First-principles data

vitreous Ga2O3, one Ne atom, at one cell's bottleneck, in a ring of 5 Ga and 5 O atoms, centred 1.47 Å from the nearest atom of the undisturbed glass, closest contact Ne to O 2.34 Å
functional: rev-vdW-DF2 on r²SCAN+rVV10 geometries
remark: not checked against measurements; a learned potential made the glass; bonds of the glass change
barrier to permeation (highest point of the easiest path through the glass, relative to the free gas): 2.50 eV
barrier to diffusion (highest point of the easiest path through the glass, relative to the lowest site): 1.93 eV

vitreous MgSiO3, one H2O molecule, at one cell's bottleneck, in a ring of 1 Mg, 4 Si and 5 O atoms, centred 1.8 Å from the nearest atom of the undisturbed glass, closest contact H to O 1.57 Å
functional: r²SCAN+rVV10
remark: not checked against measurements; a learned potential made the glass; bonds of the glass change; for the intact gas, which may also react with the glass; a lower path may be missing
barrier to permeation (highest point of the easiest path through the glass, relative to the free gas): 1.47 eV
barrier to diffusion (highest point of the easiest path through the glass, relative to the lowest site): 2.87 eV
zero-point correction to the barrier to permeation: 0.15 eV

vitreous GeSe2, one HF molecule, at one cell's bottleneck, centred 2.61 Å from the nearest atom of the undisturbed glass, closest contact H to Se 2.14 Å
functional: PBE0-D3(BJ) on r²SCAN+rVV10 geometries
remark: not checked against measurements; a learned potential made the glass
barrier to permeation (highest point of the easiest path through the glass, relative to the free gas): 0.05 eV
barrier to diffusion (highest point of the easiest path through the glass, relative to the lowest site): 0.38 eV

vitreous As2Se3, one NO molecule, at one cell's bottleneck, centred 2.6 Å from the nearest atom of the undisturbed glass, closest contact N to As 2.49 Å
functional: r²SCAN+rVV10
remark: not checked against measurements; a learned potential made the glass; the search can miss sites where the gas takes an electron or reacts; the gas only turns or shifts at the saddle; the barrier is only a lower bound for its path
barrier to permeation (highest point of the easiest path through the glass, relative to the free gas): 0.35 eV
barrier to diffusion (highest point of the easiest path through the glass, relative to the lowest site): 0.69 eV
zero-point correction to the barrier to permeation: 0.04 eV

amorphous Y2Si2O7, one triplet O2 molecule
functional: PBE0-D3(BJ) on r²SCAN+rVV10 geometries
remark: not checked against measurements; a learned potential made the glass; the search can miss sites where the gas takes an electron or reacts; in some cells a lower path may be missing, or what the saddle joins is unconfirmed, or the barrier is only a lower bound for its path, or the gas is partly an ion, which semilocal DFT favours, or some of the gas's spin passes to the glass, or one of the path's saddles is unconfirmed, so the barrier may be too low, or the top is approximate, as no saddle converged
barrier to permeation (highest point of the easiest path through the glass, relative to the free gas, median over 5 cells): 3.16 eV
barrier to diffusion (highest point of the easiest path through the glass, relative to the lowest site, median over 5 cells): 2.70 eV

amorphous Y2O3, one He atom, at one cell's bottleneck, in a ring of 4 Y and 4 O atoms, centred 2.01 Å from the nearest atom of the undisturbed glass, closest contact He to O 2.20 Å
functional: r²SCAN on r²SCAN+rVV10 geometries
remark: not checked against measurements; a learned potential made the glass
barrier to permeation (highest point of the easiest path through the glass, relative to the free gas): 0.71 eV
barrier to diffusion (highest point of the easiest path through the glass, relative to the lowest site): 0.51 eV

vitreous SnO2, one N2 molecule
functional: PBE0-D3(BJ) on r²SCAN+rVV10 geometries
remark: not checked against measurements; a learned potential made the glass; for the intact gas, which may also react with the glass; in some cells a lower path may be missing, or what the saddle joins is unconfirmed, or the top is approximate, as no saddle converged
barrier to permeation (highest point of the easiest path through the glass, relative to the free gas, median over 5 cells): 4.85 eV
barrier to diffusion (highest point of the easiest path through the glass, relative to the lowest site, median over 5 cells): 3.07 eV

silicon-rich hydrogenated amorphous silicon nitride (SiN:H) with 13% H (modelled as Si52N56H16), one He atom, at one cell's bottleneck, in a ring of 9 Si and 5 N atoms, centred 1.33 Å from the nearest atom of the undisturbed glass, closest contact He to H 1.87 Å
functional: r²SCAN on r²SCAN+rVV10 geometries
remark: not checked against measurements; the glass is a bond-switching model
barrier to permeation (highest point of the easiest path through the glass, relative to the free gas): 1.03 eV
barrier to diffusion (highest point of the easiest path through the glass, relative to the lowest site): 1.00 eV

a-SiO2 (normal density, bond-switching model), one HF molecule, at one cell's bottleneck, in a ring of 7 Si and 7 O atoms, centred 2.45 Å from the nearest atom of the undisturbed glass, closest contact H to O 1.62 Å
functional: r²SCAN+rVV10
remark: not checked against measurements; the glass is a bond-switching model
barrier to permeation (highest point of the easiest path through the glass, relative to the free gas): -0.10 eV
barrier to diffusion (highest point of the easiest path through the glass, relative to the lowest site): 0.40 eV
zero-point correction to the barrier to permeation: 0.08 eV

vitreous GeS2, one CH4 molecule, at one cell's bottleneck, centred 2.3 Å from the nearest atom of the undisturbed glass, closest contact H to S 2.63 Å
functional: r²SCAN+rVV10
remark: not checked against measurements; a learned potential made the glass; the top is approximate, as no saddle converged
barrier to permeation (highest point of the easiest path through the glass, relative to the free gas): 0.50 eV
barrier to diffusion (highest point of the easiest path through the glass, relative to the lowest site): 0.83 eV
zero-point correction to the barrier to permeation: 0.07 eV

vitreous TiSi2O6, one CO molecule, at one cell's bottleneck, in a ring of 3 Ti, 3 Si and 6 O atoms, centred 2.06 Å from the nearest atom of the undisturbed glass, closest contact C to O 2.52 Å
functional: rev-vdW-DF2 on r²SCAN+rVV10 geometries
remark: not checked against measurements; a learned potential made the glass
barrier to permeation (highest point of the easiest path through the glass, relative to the free gas): 1.16 eV
barrier to diffusion (highest point of the easiest path through the glass, relative to the lowest site): 1.43 eV

phosphosilicate glass with one P to eight Si (modelled as Si32P4O74), one Kr atom, at one cell's bottleneck, in a ring of 9 Si, 1 P and 10 O atoms, centred 1.37 Å from the nearest atom of the undisturbed glass, closest contact Kr to O 2.73 Å
functional: r²SCAN+rVV10
remark: not checked against measurements; the glass is a bond-switching model
barrier to permeation (highest point of the easiest path through the glass, relative to the free gas): 1.50 eV
barrier to diffusion (highest point of the easiest path through the glass, relative to the lowest site): 1.82 eV
zero-point correction to the barrier to permeation: 0.02 eV